HSE06 predicts that HfZrLiZn (P4mm) has a density of states N(E) averaged over approximately EF ± 0.2 eV of 0.838 states/eV per atom and an avg. Fermi velocity vF of 2.830 10⁵ m/s.
TPSS predicts that intermetallic Mo4CuGa (I422, #97) has a density of states N(E) averaged over approximately EF ± 0.2 eV of 0.672 states/eV per atom.